Computed values

Within HSE06 on r²SCAN geometries, an O atom (neighbours Zn at 1.91 Å (which has 3 O), In at 2.07 Å (5 O), In at 2.15 Å (3 O); 2.88 Å from the defect) at an O vacancy holding one H (charge 0; as H on metal; the missing O was bonded to 2 In, 1 Ga and 1 Zn; nearest metals Zn at 2.0 Å, Ga at 2.2 Å, In at 2.6 Å, In at 2.9 Å and Ga at 3.2 Å) in InGaZnO4 in a low-density amorphous state at 4.75 g/cm³ (remark: a learned potential made the glass; this form is never the stable one in HSE06) is found to have a net s spin on the atom (in its PAW sphere) of 0.015 electrons and a net p spin on the atom (in its PAW sphere) of 0.043 electrons.